Relaxed structures from a DFT study of a Si vacancy near the interface of pseudomorphic Ge on Si(001)

They can include metastable forms and reference structures, such as a clean host or a free molecule. Learned potentials proposed many of the starting structures, and made any amorphous part.

A periodic cell (Ge120Si119, charge -1, net moment 1 μB), relaxed in r2SCAN:
239
Lattice="12.174 0 0 0 12.174 0 0 0 33.8162" pbc="T T T"
Ge 7.89 0.592 0.685
Ge 11.549 1.816 0.693
Ge 3.023 3.033 0.691
Ge 6.665 4.239 0.678
Ge 10.315 5.473 0.681
Ge 1.802 6.688 0.694
Ge 5.453 7.903 0.692
Ge 9.103 9.12 0.684
Ge 0.588 10.338 0.696
Ge 4.237 11.553 0.696
Ge 3.637 1.21 2.161
Ge 7.289 2.423 2.153
Ge 10.937 3.648 2.152
Ge 2.418 4.862 2.159
Ge 6.066 6.071 2.151
Ge 9.718 7.298 2.155
Ge 1.201 8.515 2.163
Ge 4.854 9.73 2.163
Ge 8.505 10.947 2.157
Ge 12.161 12.167 2.163
Ge 1.814 0.604 3.624
Ge 5.466 1.82 3.62
Ge 9.115 3.036 3.616
Ge 0.59 4.257 3.617
Ge 4.246 5.472 3.621
Ge 7.894 6.685 3.615
Ge 11.547 7.907 3.619
Ge 3.029 9.125 3.624
Ge 6.682 10.341 3.622
Ge 10.333 11.559 3.619
Ge 9.731 1.214 5.084
Ge 1.208 2.434 5.085
Ge 4.862 3.649 5.085
Ge 8.513 4.865 5.083
Ge 12.164 6.084 5.085
Ge 3.645 7.301 5.087
Ge 7.295 8.514 5.083
Ge 10.947 9.736 5.085
Ge 2.428 10.954 5.088
Ge 6.08 12.171 5.086
Ge 7.907 0.608 6.549
Ge 11.558 1.825 6.548
Ge 3.037 3.043 6.548
Ge 6.69 4.26 6.55
Ge 10.34 5.476 6.548
Ge 1.819 6.694 6.549
Ge 9.123 9.127 6.547
Ge 0.602 10.346 6.549
Ge 5.472 7.912 6.551
Ge 4.256 11.565 6.551
Ge 0 0.001 8.014
Ge 3.653 1.22 8.015
Ge 7.305 2.436 8.014
Ge 10.956 3.653 8.014
Ge 2.435 4.871 8.015
Ge 6.089 6.089 8.016
Ge 9.739 7.305 8.013
Ge 1.218 8.523 8.014
Ge 4.871 9.741 8.016
Ge 8.522 10.957 8.013
Ge 1.829 0.611 9.478
Ge 5.481 1.83 9.48
Ge 9.132 3.047 9.478
Ge 0.611 4.263 9.478
Ge 4.264 5.481 9.479
Ge 7.916 6.701 9.48
Ge 11.567 7.916 9.477
Ge 3.046 9.134 9.479
Ge 6.699 10.353 9.48
Ge 10.349 11.569 9.478
Ge 6.097 0.007 10.946
Ge 9.747 1.224 10.944
Ge 1.227 2.439 10.943
Ge 4.879 3.659 10.945
Ge 8.53 4.876 10.944
Ge 0.008 6.093 10.941
Ge 3.663 7.31 10.944
Ge 7.316 8.531 10.947
Ge 10.966 9.746 10.942
Ge 2.446 10.963 10.944
Ge 7.924 0.619 12.412
Ge 11.575 1.835 12.406
Ge 3.056 3.048 12.408
Ge 6.707 4.27 12.41
Ge 10.357 5.487 12.406
Ge 1.836 6.702 12.403
Ge 5.491 7.921 12.409
Ge 9.144 9.145 12.411
Ge 0.619 10.356 12.405
Ge 4.274 11.572 12.41
Ge 0.017 0.011 13.87
Ge 3.672 1.226 13.876
Ge 7.321 2.448 13.878
Ge 10.973 3.664 13.87
Ge 2.449 4.878 13.868
Ge 6.106 6.099 13.875
Ge 9.755 7.317 13.871
Ge 1.235 8.531 13.867
Ge 4.892 9.749 13.875
Ge 8.545 10.974 13.881
Ge 1.843 0.62 15.334
Ge 5.499 1.835 15.342
Ge 9.151 3.061 15.338
Ge 0.626 4.273 15.332
Ge 4.276 5.49 15.329
Ge 7.934 6.711 15.338
Ge 11.584 7.926 15.329
Ge 3.062 9.141 15.33
Ge 6.721 10.358 15.34
Ge 10.374 11.588 15.345
Ge 6.121 0.009 16.811
Ge 9.775 1.25 16.816
Ge 1.237 2.449 16.801
Ge 4.886 3.668 16.799
Ge 8.554 4.891 16.808
Ge 0.028 6.104 16.797
Ge 3.674 7.318 16.798
Ge 7.337 8.536 16.814
Ge 10.986 9.753 16.8
Ge 2.457 10.968 16.798
Si 7.957 0.615 18.217
Si 11.599 1.867 18.237
Si 3.059 3.06 18.209
Si 6.718 4.28 18.196
Si 10.386 5.504 18.218
Si 1.849 6.717 18.209
Si 5.499 7.928 18.206
Si 9.173 9.141 18.22
Si 0.635 10.361 18.21
Si 4.284 11.575 18.205
Si 7.334 2.454 19.548
Si 0.021 0.015 19.565
Si 3.667 1.228 19.558
Si 11.014 3.712 19.61
Si 2.455 4.892 19.569
Si 6.113 6.103 19.56
Si 9.804 7.327 19.592
Si 1.248 8.541 19.577
Si 4.883 9.75 19.569
Si 8.581 10.964 19.586
Si 1.841 0.615 20.924
Si 5.504 1.839 20.9
Si 9.159 3.065 20.913
Si 4.281 5.496 20.921
Si 7.953 6.706 20.906
Si 6.728 10.357 20.907
Si 0.664 4.362 21.009
Si 11.627 7.948 20.988
Si 3.062 9.149 20.952
Si 10.416 11.549 20.976
Si 6.104 0.011 22.256
Si 9.757 1.231 22.266
Si 1.234 2.455 22.269
Si 4.895 3.66 22.264
Si 8.569 4.891 22.276
Si 3.673 7.307 22.304
Si 7.363 8.536 22.258
Si 2.404 10.965 22.315
Si 11.101 9.759 22.403
Si 0.141 6.226 22.451
Si 7.923 0.613 23.614
Si 11.568 1.856 23.619
Si 3.067 3.032 23.617
Si 6.725 4.271 23.619
Si 10.396 5.522 23.641
Si 5.531 7.917 23.59
Si 9.177 9.148 23.625
Si 4.272 11.562 23.594
Si 1.991 6.905 23.927
Si 0.767 10.253 23.885
Si 12.151 0.011 24.945
Si 4.736 9.676 24.922
Si 3.639 1.196 24.97
Si 7.302 2.433 24.973
Si 10.961 3.671 24.98
Si 2.469 4.856 24.97
Si 6.09 6.087 24.972
Si 9.759 7.329 24.995
Si 8.467 10.942 24.972
Si 2.603 8.896 25.785
Si 1.791 0.593 26.321
Si 5.466 1.809 26.32
Si 9.127 3.043 26.327
Si 0.625 4.259 26.325
Si 4.272 5.446 26.343
Si 7.912 6.697 26.33
Si 11.589 7.939 26.329
Si 6.592 10.307 26.293
Si 10.314 11.564 26.312
Si 3.522 7.349 27.501
Si 2.34 10.777 27.463
Si 9.71 1.205 27.68
Si 1.204 2.422 27.682
Si 4.869 3.625 27.691
Si 8.507 4.865 27.684
Si 12.164 6.093 27.664
Si 7.251 8.514 27.668
Si 10.918 9.733 27.671
Si 6.039 12.136 27.663
Si 5.364 7.91 28.941
Si 4.155 11.471 28.916
Si 7.871 0.587 29.025
Si 11.543 1.814 29.035
Si 3.026 3.026 29.037
Si 6.682 4.247 29.044
Si 10.335 5.473 29.029
Si 1.82 6.688 29.002
Si 9.082 9.124 29.023
Si 0.591 10.332 28.992
Si 3.606 1.146 30.331
Si 6.023 6.099 30.342
Si 4.819 9.719 30.347
Si 7.278 2.413 30.394
Si 10.934 3.642 30.392
Si 2.415 4.864 30.38
Si 9.709 7.3 30.38
Si 1.191 8.509 30.366
Si 8.489 10.945 30.392
Si 12.159 12.151 30.375
Si 1.802 0.59 31.742
Si 5.432 1.782 31.716
Si 0.589 4.253 31.746
Si 4.234 5.468 31.744
Si 7.862 6.694 31.718
Si 11.542 7.905 31.739
Si 3.011 9.116 31.737
Si 6.647 10.331 31.727
Si 10.328 11.55 31.741
Si 9.106 3.027 31.752
Si 9.723 1.201 33.105
Si 1.2 2.423 33.099
Si 4.839 3.623 33.081
Si 8.483 4.866 33.086
Si 12.149 6.08 33.101
Si 3.626 7.295 33.101
Si 7.271 8.513 33.092
Si 10.936 9.728 33.103
Si 2.412 10.941 33.103
Si 6.056 12.155 33.097

A periodic cell (Ge120Si119, charge -1, net moment 1 μB), relaxed in r2SCAN:
239
Lattice="12.174 0 0 0 12.174 0 0 0 33.8162" pbc="T T T"
Ge 7.912 0.614 0.7
Ge 11.564 1.831 0.703
Ge 3.041 3.048 0.703
Ge 6.693 4.264 0.7
Ge 10.344 5.484 0.701
Ge 1.824 6.7 0.704
Ge 5.477 7.917 0.702
Ge 9.128 9.134 0.702
Ge 0.607 10.352 0.704
Ge 4.26 11.569 0.703
Ge -0.001 0.004 2.169
Ge 3.651 1.221 2.168
Ge 7.302 2.439 2.167
Ge 10.954 3.657 2.168
Ge 2.433 4.874 2.169
Ge 6.085 6.09 2.168
Ge 9.737 7.309 2.169
Ge 1.216 8.526 2.17
Ge 4.869 9.743 2.169
Ge 8.52 10.961 2.167
Ge 1.825 0.612 3.628
Ge 5.477 1.829 3.628
Ge 9.129 3.046 3.627
Ge 0.606 4.264 3.628
Ge 4.26 5.482 3.628
Ge 7.911 6.698 3.628
Ge 11.563 7.916 3.628
Ge 3.043 9.134 3.628
Ge 6.695 10.351 3.628
Ge 10.347 11.568 3.628
Ge 6.086 0.003 5.09
Ge 9.738 1.22 5.09
Ge 1.216 2.438 5.091
Ge 4.869 3.655 5.09
Ge 8.521 4.872 5.09
Ge 12.173 6.09 5.091
Ge 3.652 7.308 5.091
Ge 7.304 8.525 5.09
Ge 10.955 9.742 5.091
Ge 2.434 10.96 5.091
Ge 7.913 0.611 6.552
Ge 11.565 1.828 6.551
Ge 3.043 3.046 6.552
Ge 6.695 4.263 6.552
Ge 10.347 5.48 6.552
Ge 1.826 6.698 6.552
Ge 5.478 7.915 6.552
Ge 9.13 9.132 6.552
Ge 0.608 10.35 6.552
Ge 4.261 11.568 6.552
Ge 0 0.002 8.014
Ge 3.652 1.22 8.014
Ge 7.304 2.437 8.015
Ge 10.956 3.654 8.015
Ge 2.435 4.872 8.015
Ge 6.087 6.089 8.015
Ge 9.739 7.306 8.015
Ge 1.217 8.524 8.014
Ge 4.869 9.741 8.015
Ge 8.521 10.958 8.014
Ge 1.827 0.61 9.475
Ge 5.478 1.827 9.476
Ge 9.131 3.045 9.476
Ge 0.609 4.262 9.476
Ge 4.261 5.479 9.476
Ge 7.913 6.697 9.476
Ge 11.565 7.914 9.476
Ge 3.044 9.132 9.476
Ge 6.696 10.349 9.476
Ge 10.348 11.566 9.476
Ge 6.088 0.001 10.939
Ge 9.74 1.218 10.939
Ge 1.219 2.436 10.938
Ge 4.87 3.653 10.939
Ge 8.522 4.87 10.939
Ge 0 6.088 10.939
Ge 3.653 7.305 10.939
Ge 7.304 8.523 10.939
Ge 10.957 9.74 10.938
Ge 2.435 10.958 10.938
Ge 7.914 0.609 12.4
Ge 11.567 1.826 12.399
Ge 3.045 3.043 12.401
Ge 6.697 4.261 12.401
Ge 10.348 5.478 12.4
Ge 1.827 6.695 12.4
Ge 5.479 7.913 12.401
Ge 9.131 9.131 12.4
Ge 0.609 10.348 12.399
Ge 4.262 11.565 12.4
Ge 0.002 0 13.862
Ge 3.655 1.217 13.864
Ge 7.306 2.435 13.864
Ge 10.959 3.652 13.862
Ge 2.435 4.869 13.863
Ge 6.087 6.086 13.864
Ge 9.739 7.305 13.862
Ge 1.218 8.522 13.861
Ge 4.871 9.74 13.863
Ge 8.523 10.957 13.863
Ge 1.828 0.607 15.322
Ge 5.481 1.824 15.324
Ge 9.134 3.042 15.322
Ge 0.61 4.259 15.323
Ge 4.261 5.475 15.323
Ge 7.914 6.696 15.323
Ge 11.566 7.913 15.32
Ge 3.045 9.13 15.321
Ge 6.697 10.348 15.323
Ge 10.35 11.564 15.321
Ge 9.743 1.216 16.789
Ge 1.218 2.432 16.789
Ge 4.868 3.648 16.791
Ge 8.525 4.87 16.786
Ge 0.001 6.087 16.786
Ge 3.653 7.303 16.787
Ge 7.306 8.522 16.789
Ge 10.96 9.739 16.787
Ge 2.436 10.955 16.787
Ge 6.091 12.172 16.792
Si 7.922 0.603 18.198
Si 11.569 1.821 18.197
Si 3.042 3.036 18.2
Si 6.698 4.259 18.189
Si 10.351 5.48 18.194
Si 1.826 6.696 18.192
Si 5.477 7.914 18.193
Si 9.134 9.13 18.193
Si 0.611 10.345 18.195
Si 4.262 11.563 18.194
Si 7.307 2.433 19.547
Si 10.962 3.653 19.549
Si 2.435 4.869 19.549
Si 6.089 6.086 19.545
Si 3.644 1.205 19.56
Si 9.748 7.308 19.553
Si 1.22 8.52 19.554
Si 4.865 9.738 19.553
Si 8.537 10.952 19.559
Si 0.003 12.168 19.557
Si 1.823 0.579 20.935
Si 5.478 1.824 20.906
Si 9.135 3.041 20.908
Si 0.612 4.266 20.916
Si 4.259 5.484 20.908
Si 7.915 6.697 20.905
Si 11.569 7.922 20.924
Si 3.038 9.138 20.922
Si 6.699 10.347 20.905
Si 10.37 11.542 20.933
Si 9.745 1.21 22.265
Si 1.217 2.429 22.266
Si 4.869 3.655 22.263
Si 8.531 4.873 22.266
Si 0.017 6.102 22.285
Si 3.642 7.308 22.277
Si 7.309 8.524 22.268
Si 11.018 9.736 22.327
Si 2.385 10.917 22.328
Si 6.081 12.17 22.266
Si 7.912 0.604 23.619
Si 11.571 1.808 23.628
Si 3.043 3.043 23.622
Si 6.699 4.266 23.618
Si 10.356 5.491 23.627
Si 1.832 6.716 23.643
Si 5.475 7.922 23.621
Si 9.144 9.127 23.618
Si 4.251 11.551 23.617
Si 0.662 10.178 23.792
Si 3.645 1.208 24.974
Si 7.305 2.436 24.974
Si 10.966 3.651 24.971
Si 2.437 4.884 24.972
Si 6.098 6.097 24.974
Si 9.807 7.334 24.994
Si 4.803 9.72 24.99
Si 8.514 10.949 24.976
Si 0.009 12.126 24.959
Si 11.733 8.004 26.202
Si 2.864 9.091 26.199
Si 1.811 0.606 26.33
Si 5.472 1.829 26.328
Si 9.134 3.049 26.328
Si 0.611 4.28 26.333
Si 4.262 5.495 26.331
Si 7.942 6.712 26.318
Si 6.665 10.341 26.317
Si 10.348 11.565 26.33
Si 0.007 6.157 27.627
Si 3.61 7.351 27.63
Si 10.978 9.715 27.645
Si 2.419 10.917 27.638
Si 9.737 1.218 27.683
Si 1.215 2.443 27.681
Si 4.869 3.662 27.683
Si 8.529 4.883 27.681
Si 7.301 8.526 27.679
Si 6.077 12.17 27.681
Si 7.907 0.611 29.039
Si 11.563 1.833 29.042
Si 3.041 3.049 29.041
Si 6.698 4.27 29.039
Si 10.369 5.505 29.014
Si 1.824 6.703 29.023
Si 5.453 7.92 29.012
Si 9.142 9.135 29.02
Si 0.602 10.354 29.028
Si 4.238 11.553 29.017
Si -0.001 0.002 30.396
Si 3.646 1.211 30.388
Si 7.302 2.44 30.398
Si 10.958 3.671 30.387
Si 2.431 4.881 30.393
Si 6.075 6.1 30.386
Si 9.739 7.312 30.389
Si 1.215 8.528 30.389
Si 4.864 9.741 30.388
Si 8.525 10.956 30.391
Si 7.908 6.703 31.748
Si 1.824 0.613 31.758
Si 5.472 1.826 31.754
Si 9.133 3.054 31.753
Si 0.607 4.268 31.757
Si 4.257 5.484 31.756
Si 11.564 7.92 31.755
Si 3.039 9.134 31.755
Si 6.693 10.35 31.75
Si 10.346 11.57 31.758
Si 6.085 0.002 33.111
Si 9.738 1.225 33.111
Si 1.216 2.441 33.113
Si 4.866 3.655 33.111
Si 8.517 4.878 33.11
Si 12.171 6.094 33.114
Si 3.65 7.31 33.115
Si 7.302 8.526 33.111
Si 10.955 9.744 33.115
Si 2.434 10.96 33.115

A periodic cell (Ge120Si119, charge -1, net moment 1 μB), relaxed in r2SCAN:
239
Lattice="12.174 0 0 0 12.174 0 0 0 33.8162" pbc="T T T"
Ge 7.915 0.607 0.701
Ge 11.566 1.823 0.704
Ge 3.044 3.041 0.704
Ge 6.696 4.258 0.701
Ge 10.347 5.477 0.703
Ge 1.826 6.694 0.705
Ge 5.479 7.911 0.703
Ge 9.131 9.128 0.703
Ge 0.61 10.345 0.705
Ge 4.264 11.562 0.702
Ge 3.654 1.215 2.168
Ge 7.305 2.433 2.168
Ge 10.957 3.65 2.169
Ge 2.435 4.867 2.17
Ge 6.087 6.084 2.168
Ge 9.739 7.303 2.17
Ge 1.218 8.52 2.171
Ge 4.871 9.737 2.169
Ge 8.523 10.955 2.168
Ge 0.001 12.172 2.17
Ge 1.827 0.607 3.628
Ge 5.479 1.825 3.628
Ge 9.131 3.042 3.628
Ge 0.608 4.259 3.628
Ge 4.261 5.477 3.628
Ge 7.912 6.694 3.628
Ge 11.565 7.912 3.629
Ge 3.044 9.129 3.629
Ge 6.696 10.347 3.628
Ge 10.348 11.564 3.629
Ge 6.087 -0.001 5.091
Ge 9.739 1.216 5.091
Ge 1.218 2.434 5.091
Ge 4.87 3.651 5.091
Ge 8.521 4.868 5.091
Ge 0 6.086 5.091
Ge 3.652 7.303 5.091
Ge 7.304 8.521 5.091
Ge 10.956 9.738 5.091
Ge 2.435 10.956 5.091
Ge 7.913 0.609 6.552
Ge 11.565 1.826 6.552
Ge 3.043 3.044 6.552
Ge 6.695 4.261 6.552
Ge 10.347 5.478 6.552
Ge 1.826 6.696 6.552
Ge 5.478 7.913 6.552
Ge 9.13 9.13 6.552
Ge 0.608 10.348 6.552
Ge 4.261 11.566 6.552
Ge -0.001 0 8.015
Ge 3.651 1.218 8.015
Ge 7.304 2.435 8.015
Ge 10.956 3.652 8.015
Ge 2.434 4.87 8.015
Ge 6.087 6.087 8.015
Ge 9.738 7.304 8.015
Ge 1.217 8.522 8.015
Ge 4.869 9.74 8.015
Ge 8.521 10.957 8.015
Ge 1.825 0.61 9.476
Ge 5.477 1.827 9.476
Ge 9.129 3.044 9.476
Ge 0.607 4.262 9.476
Ge 4.26 5.479 9.476
Ge 7.912 6.697 9.477
Ge 11.564 7.914 9.476
Ge 3.042 9.132 9.476
Ge 6.695 10.349 9.476
Ge 10.347 11.566 9.476
Ge 6.086 0.001 10.939
Ge 9.738 1.219 10.94
Ge 1.215 2.436 10.939
Ge 4.868 3.654 10.939
Ge 8.52 4.87 10.939
Ge 12.172 6.088 10.939
Ge 3.651 7.306 10.939
Ge 7.304 8.523 10.939
Ge 10.955 9.741 10.939
Ge 2.434 10.958 10.939
Ge 7.911 0.611 12.401
Ge 11.563 1.829 12.401
Ge 3.041 3.046 12.399
Ge 6.694 4.263 12.4
Ge 10.346 5.48 12.4
Ge 1.825 6.698 12.399
Ge 5.477 7.915 12.4
Ge 9.129 9.133 12.401
Ge 0.607 10.351 12.4
Ge 4.259 11.567 12.401
Ge 12.173 0.003 13.863
Ge 3.65 1.22 13.862
Ge 7.302 2.437 13.864
Ge 10.954 3.655 13.864
Ge 2.433 4.872 13.862
Ge 6.085 6.089 13.863
Ge 9.737 7.306 13.863
Ge 1.216 8.524 13.862
Ge 4.869 9.741 13.862
Ge 8.521 10.96 13.864
Ge 1.824 0.613 15.323
Ge 5.475 1.829 15.323
Ge 9.127 3.047 15.324
Ge 0.606 4.264 15.322
Ge 4.258 5.481 15.321
Ge 7.911 6.698 15.323
Ge 11.563 7.916 15.321
Ge 3.042 9.133 15.321
Ge 6.695 10.349 15.322
Ge 10.347 11.57 15.324
Ge 6.083 0.002 16.787
Ge 9.74 1.224 16.791
Ge 1.216 2.439 16.789
Ge 4.865 3.656 16.789
Ge 8.517 4.873 16.791
Ge 12.172 6.09 16.788
Ge 3.648 7.307 16.787
Ge 7.303 8.523 16.789
Ge 10.956 9.742 16.787
Ge 2.433 10.959 16.787
Si 7.91 0.612 18.19
Si 11.566 1.835 18.199
Si 3.039 3.05 18.196
Si 6.687 4.268 18.198
Si 10.346 5.482 18.194
Si 1.823 6.7 18.194
Si 5.474 7.915 18.193
Si 9.131 9.131 18.193
Si 0.608 10.349 18.192
Si 4.258 11.565 18.194
Si 0 0.002 19.549
Si 3.647 1.219 19.548
Si 7.301 2.438 19.547
Si 8.52 10.959 19.546
Si 10.964 3.666 19.56
Si 2.431 4.877 19.557
Si 6.072 6.093 19.559
Si 9.743 7.307 19.553
Si 1.215 8.525 19.554
Si 4.861 9.738 19.553
Si 1.823 0.607 20.915
Si 5.473 1.83 20.909
Si 9.131 3.047 20.906
Si 0.611 4.291 20.934
Si 4.239 5.502 20.933
Si 7.91 6.699 20.906
Si 11.569 7.908 20.921
Si 3.039 9.124 20.923
Si 6.694 10.348 20.906
Si 10.349 11.561 20.909
Si 9.74 1.216 22.264
Si 1.218 2.442 22.267
Si 4.863 3.661 22.265
Si 8.527 4.875 22.266
Si 0.047 6.127 22.326
Si 3.593 7.309 22.325
Si 7.3 8.521 22.269
Si 10.967 9.736 22.277
Si 2.419 10.945 22.283
Si 6.077 12.172 22.266
Si 7.91 0.605 23.619
Si 11.565 1.827 23.622
Si 3.037 3.064 23.628
Si 6.696 4.267 23.619
Si 10.357 5.494 23.618
Si 5.464 7.919 23.619
Si 9.134 9.122 23.622
Si 0.606 10.328 23.642
Si 4.253 11.554 23.627
Si 1.773 6.862 23.784
Si 3.642 1.22 24.972
Si 7.304 2.435 24.974
Si 10.964 3.662 24.975
Si 2.425 4.919 24.961
Si 6.095 6.097 24.977
Si 9.808 7.325 24.992
Si 4.799 9.711 24.995
Si 8.51 10.948 24.975
Si 12.172 12.159 24.972
Si 11.749 7.954 26.201
Si 2.87 9.043 26.202
Si 1.823 0.591 26.333
Si 5.474 1.822 26.329
Si 9.136 3.042 26.328
Si 0.622 4.265 26.332
Si 4.26 5.481 26.331
Si 7.944 6.705 26.318
Si 6.665 10.332 26.318
Si 10.347 11.55 26.331
Si 0.014 6.128 27.641
Si 3.629 7.332 27.645
Si 10.997 9.693 27.631
Si 2.427 10.889 27.629
Si 9.739 1.208 27.683
Si 1.219 2.428 27.681
Si 4.871 3.653 27.684
Si 8.531 4.875 27.682
Si 7.307 8.519 27.679
Si 6.079 12.162 27.681
Si 7.91 0.601 29.039
Si 11.567 1.822 29.042
Si 3.045 3.038 29.043
Si 6.7 4.261 29.04
Si 10.369 5.492 29.02
Si 1.832 6.691 29.029
Si 5.465 7.91 29.02
Si 9.155 9.125 29.012
Si 0.61 10.342 29.024
Si 4.239 11.541 29.015
Si 3.65 1.2 30.387
Si 7.306 2.431 30.398
Si 10.961 3.659 30.39
Si 2.435 4.869 30.397
Si 6.082 6.09 30.392
Si 9.744 7.305 30.389
Si 1.219 8.517 30.39
Si 4.869 9.733 30.389
Si 8.533 10.945 30.387
Si 0.003 12.164 30.393
Si 6.7 10.342 31.748
Si 1.826 0.603 31.758
Si 5.476 1.817 31.753
Si 9.135 3.044 31.755
Si 0.61 4.258 31.759
Si 4.262 5.475 31.759
Si 7.914 6.695 31.751
Si 11.569 7.911 31.756
Si 3.043 9.126 31.756
Si 10.35 11.561 31.757
Si 9.742 1.216 33.112
Si 1.218 2.431 33.114
Si 4.87 3.646 33.112
Si 8.522 4.869 33.112
Si 0 6.085 33.115
Si 3.653 7.301 33.115
Si 7.306 8.519 33.111
Si 10.958 9.736 33.115
Si 2.437 10.951 33.115
Si 6.091 12.168 33.11
